Formula; Space group; Case; Theory; Bulk modulus [GPa]
Al₅PtNi₂; No. 139; -; HISS; 163
CuAl5; P-3m1; -; DFT-PBEsol; 92
Zr₆CuGa₂; No. 189; -; MACE-MPA-0 (machine-learned potential); 106
Zr₃ScPt₄Pd₈; No. 139; -; PET-OMat-S (machine-learned potential); 177
Gd9ZnGa2; Cmmm; -; DFT (r2SCAN); 47
Al2Se3S2; Cm; -; DFT-PBEsol; 27
Mg₄LaAl₃; No. 123; -; PET-OMat-S (machine-learned potential); 47
Hf₂Cu₂AlSiAs₂; No. 115; -; PET-OMat-S (machine-learned potential); 120
Hf2Sn2C3O; R-3m; at 15 GPa; hybrid DFT (HSE06); 252
In7NP6; R3m; -; MACE-MPA-0 (machine-learned potential); 70
AlTe₂; No. 2; -; rev-vdW-DF2; 19
SrTiF₆ (strontium hexafluorotitanate); No. 166; lattice parameters set to SrCrF₆ values; DFT (LDA); 115